Simulation summary

## vacuum-separated HfO2 (001) slab containing 6 cation planes and constructed from the non-centrosymmetric orthorhombic structure (space group Pca2_1), P ∥ c, F⁻(ads) on the P+ face and substitutional F_O on the P− face, 1 of each per 26 Å² cell
r2SCAN+rVV10 results
remark: not checked against measurements
bulk-normalized polar displacement at the slab center (component along the bulk polarization): 110 %
in-plane cation–anion polar displacement magnitude δ∥ at the film center: 0.008 Å
relative cation–anion displacement at the centre of the film (positive for cations shifted towards the positive surface): 0.316 Å

## a free-standing (100) film of 6 cation layers cut from polar orthorhombic (Pca21) ZrO2, polar axis c, with 1 × (3 O replaced by 2 N) on each face per 26 Å² cell
r2SCAN+rVV10 results
remark: not checked against measurements
bulk-normalized polar displacement at the slab center (component along the bulk polarization): 98 %
in-plane cation–anion polar displacement magnitude δ∥ at the film center: 0.284 Å
magnitude of the out-of-plane cation–anion polar displacement at the film center: 0.000 Å